Calculated properties

| Formula | Symmetry | System | Method | Result |
|---|---|---|---|---|
| KBiTi$_2$O$_6$ | I4mm, #107 | temperature: 300, bands: hse06, carriers: holes, doping: 19 | AMSET (r2SCAN's bands fitted to HSE06's, with spin-orbit coupling) | share of polar phonons in the pure crystal's scattering of holes at 300 K 55 %; rate at which polar phonons scatter holes in the pure crystal at 300 K 124.6 per ps; conductivity with 10¹⁹ holes per cm³ at 300 K by AMSET 21 S/cm; Seebeck coefficient with 10¹⁹ holes per cm³ at 300 K by AMSET 329 μV/K |
| LuAuSi | F-43m, #216 | temperature: 300, bands: hse06, carriers: holes, doping: 19 | AMSET without the carriers' screening of phonons (r2SCAN's bands fitted to HSE06's, with spin-orbit coupling) | share of polar phonons in the pure crystal's scattering of holes at 300 K 62 %; rate at which polar phonons scatter holes in the pure crystal at 300 K 3.2 per ps; conductivity with 10¹⁹ holes per cm³ at 300 K by AMSET 767 S/cm; Seebeck coefficient with 10¹⁹ holes per cm³ at 300 K by AMSET 240 μV/K |
| In$_7$GaP$_8$ | F-43m, #216 | - | AMSET without the carriers' screening of phonons (r2SCAN's bands fitted to HSE06's, with spin-orbit coupling) | share of polar phonons in the pure crystal's scattering of holes at 300 K 85 %; ratio of the best axis's peak power factor with holes at 300 K by AMSET to the worst axis's at that doping 1.0; peak power factor with holes at 300 K by AMSET along the best axis 21.0 μW/(cm K²); conductivity with 10¹⁹ holes per cm³ at 300 K by AMSET 108 S/cm; mobility with 10¹⁹ holes per cm³ at 300 K by AMSET 67 cm²/(V s) |
| wurtzite BeTe | P6$_3$mc, #186 | temperature: 300, bands: hse06, carriers: holes, doping: 19 | AMSET (r2SCAN's bands fitted to HSE06's, without spin-orbit coupling) | share of polar phonons in the pure crystal's scattering of holes at 300 K 72 %; rate at which polar phonons scatter holes in the pure crystal at 300 K 6.3 per ps; Seebeck coefficient with 10¹⁹ holes per cm³ at 300 K by AMSET 288 μV/K |
| TlBiTeSe | R3m, #160 | temperature: 300, bands: hse06, carriers: holes, doping: 19 | AMSET without the carriers' screening of phonons (r2SCAN's bands fitted to HSE06's, with spin-orbit coupling) | share of polar phonons in the pure crystal's scattering of holes at 300 K 93 %; rate at which polar phonons scatter holes in the pure crystal at 300 K 41.6 per ps; conductivity with 10¹⁹ holes per cm³ at 300 K by AMSET 317 S/cm; Seebeck coefficient with 10¹⁹ holes per cm³ at 300 K by AMSET 214 μV/K |
| Te$_8$S | C2, #5 | temperature: 300, bands: hse06, carriers: holes, doping: 19 | AMSET without the carriers' screening of phonons (r2SCAN's bands fitted to HSE06's, with spin-orbit coupling) | share of polar phonons in the pure crystal's scattering of holes at 300 K 67 %; rate at which polar phonons scatter holes in the pure crystal at 300 K 15.5 per ps; Seebeck coefficient with 10¹⁹ holes per cm³ at 300 K by AMSET 199 μV/K |